First-principles data

Task: estimate the GGA-PBEsol result for rhombohedral Ba₂Ni in No. 166.
Answer: DOS within ~0.4 eV of EF 0.630 states/eV per atom and maximum zone-centre vibrational frequency of the computational cell 117.8 1/cm

Q: What does DFT-LDA give for tetragonal Ga₄AsBi₃ in No. 121?
A: The DOS within ~0.4 eV of EF is 0.101 states/eV per atom.

Q: What does PBEsol+D3 give for tetragonal AuAgIn₄ in No. 123?
A: The DOS within ~0.4 eV of EF is 0.340 states/eV per atom.

Task: estimate the GGA-PBEsol result for Lu2BiTe in C2/m.
Answer: DOS within ~0.4 eV of EF 0.408 states/eV per atom and maximum zone-centre vibrational frequency of the computational cell 142.3 1/cm

Task: estimate the HSE result for monoclinic Ca₂ScSe₃ in No. 12.
Answer: DOS within ~0.4 eV of EF 0.324 states/eV per atom

Q: What does r²SCAN give for monoclinic La₃Y₃Bi₃TeSe₂ in No. 8?
A: The DOS within ~0.4 eV of EF is 0.457 states/eV per atom, the maximum zone-centre vibrational frequency of the computational cell is 163.0 1/cm and the energy of mixing ΔE_mix (reference states: LaYBiTe and LaYBiSe, both in space group R3m) is 7.899 meV per atom.

Task: estimate the HSE result for trigonal Sn₂Pb₉Si in No. 156.
Answer: DOS within ~0.4 eV of EF 0.194 states/eV per atom

Task: estimate the DFT-LDA result for monoclinic Y₃As₂Se in No. 12.
Answer: DOS within ~0.4 eV of EF 0.277 states/eV per atom

Q: What does DFT-LDA give for trigonal Al₅InAs₆ in No. 162 (-3% uniaxial strain along [1-100])?
A: The DOS within ~0.4 eV of EF is 0.295 states/eV per atom, the strain energy is 3.737 meV per atom and the σ (uniaxial, tension positive) is -2.134 GPa.

Task: estimate the optB88-vdW result for WNb5C6 in P-6m2.
Answer: DOS within ~0.4 eV of EF 0.705 states/eV per atom

Q: What does r2SCAN+D4 give for trigonal In₃N₂P in No. 156 (+3% uniaxial strain along [11-20])?
A: The DOS within ~0.4 eV of EF is 0.063 states/eV per atom, the strain energy is 5.557 meV per atom and the σ (uniaxial, tension positive) is 3.284 GPa.

Task: estimate the HSE result for rhombohedral Ba₃Se in No. 166.
Answer: DOS within ~0.4 eV of EF 1.015 states/eV per atom

Q: What does HSE give for hexagonal TaNb₅N₆ in No. 189?
A: The DOS within ~0.4 eV of EF is 0.144 states/eV per atom and the energy of mixing ΔE_mix (reference states: NbN and TaN, both in space group P63/mmc) is -3.134 meV per atom.

Q: What does r²SCAN give for trigonal W₂AgCuAl₈ in No. 149?
A: The DOS within ~0.4 eV of EF is 0.482 states/eV per atom.

Task: estimate the HSE result for orthorhombic ScAgIn in No. 38.
Answer: DOS within ~0.4 eV of EF 0.565 states/eV per atom and maximum zone-centre vibrational frequency of the computational cell 219.0 1/cm

Q: What does HSE12s give for orthorhombic BaPtGaSn₂ in No. 42?
A: The DOS within ~0.4 eV of EF is 0.306 states/eV per atom.

Q: What does HSE give for orthorhombic ZrMoSi₂ in No. 26?
A: The DOS within ~0.4 eV of EF is 0.446 states/eV per atom and the maximum zone-centre vibrational frequency of the computational cell is 467.4 1/cm.

Q: What does r²SCAN give for orthorhombic Ti₆HfTa₂In₃ in No. 65?
A: The DOS within ~0.4 eV of EF is 1.054 states/eV per atom.

Q: What does GGA-PBEsol give for orthorhombic Ta₂Ni in No. 69?
A: The DOS within ~0.4 eV of EF is 0.875 states/eV per atom.

Task: estimate the HSE result for hexagonal CaNi₃Al₂ in No. 191.
Answer: DOS within ~0.4 eV of EF 0.272 states/eV per atom

Q: What does r²SCAN give for antiperovskite Ti₃AlN?
A: The DOS within ~0.4 eV of EF is 0.958 states/eV per atom and the maximum zone-centre vibrational frequency of the computational cell is 638.6 1/cm.

Task: estimate the HSE result for orthorhombic Ta₂NbN₃ in No. 38.
Answer: DOS within ~0.4 eV of EF 0.027 states/eV per atom

Q: What does PBEsol+SOC give for orthorhombic MgMnPt₂ in No. 47?
A: The DOS within ~0.4 eV of EF is 0.382 states/eV per atom, the largest local magnetic moment (spin contribution) is 3.812 μB and the max. abs. orbital moment on a single atom is 0.042 μB.

Q: What does HSE12 give for tetragonal La₆InAgZn₄ in No. 139 (+2.4% uniaxial strain along [001], other dimensions held)?
A: The DOS within ~0.4 eV of EF is 0.762 states/eV per atom.

Task: estimate the HISS result for hexagonal Ba₂Ga₃Si in No. 191 (-1% biaxial strain in the (11-20) plane).
Answer: DOS within ~0.4 eV of EF 0.344 states/eV per atom, strain energy 2.119 meV per atom and mean in-plane stress (negative in compression) -1.222 GPa

Task: estimate the GGA-PBEsol result for trigonal Hf₂TiPt₉ in No. 164 (-2.25% biaxial strain in the (0001) plane, other dimensions held).
Answer: DOS within ~0.4 eV of EF 0.422 states/eV per atom, strain energy 33.02 meV per atom and mean in-plane stress (negative in compression) -16.18 GPa

Task: estimate the r²SCAN result for tetragonal ordered Hf₀.₅Zr₀.₅WV₂Ge₂ in No. 107.
Answer: DOS within ~0.4 eV of EF 0.551 states/eV per atom

Task: estimate the HSEsol result for Mg2CuPt3Zn6 in Imm2.
Answer: DOS within ~0.4 eV of EF 0.271 states/eV per atom and energy of mixing ΔE_mix (reference states: MgPt₂Zn₃ and MgCu₂Zn₃, both in space group P6/mmm) -19.79 meV per atom

Task: estimate the GGA-PBEsol result for trigonal ZrTa₅C₆ in No. 164.
Answer: DOS within ~0.4 eV of EF 0.297 states/eV per atom, Voigt–Reuss–Hill shear modulus 217.1 GPa, Young's modulus E in the Hill approximation 532.8 GPa, elastic constant C11 598.0 GPa, elastic constant C12 167.1 GPa and elastic constant C13 208.6 GPa

Task: estimate the GGA-PBEsol result for monoclinic Cd₂AuAg₆Zn₃ in No. 12.
Answer: DOS within ~0.4 eV of EF 0.271 states/eV per atom, maximum zone-centre vibrational frequency of the computational cell 183.6 1/cm and energy of mixing ΔE_mix (reference states: AuAg₂Zn and CdAg₂Zn, both in space group P4/mmm) 4.500 meV per atom

Task: estimate the GGA-PBEsol result for rhombohedral SrNi₄O₈ in No. 166.
Answer: DOS within ~0.4 eV of EF 0.647 states/eV per atom, spin polarization P close to the Fermi level 45.32 % and largest local magnetic moment (spin contribution) 0.994 μB

Task: estimate the optB88-vdW result for CrIr3 in P2/m (remark: not the ground state).
Answer: DOS within ~0.4 eV of EF 1.037 states/eV per atom and largest local magnetic moment (spin contribution) 1.269 μB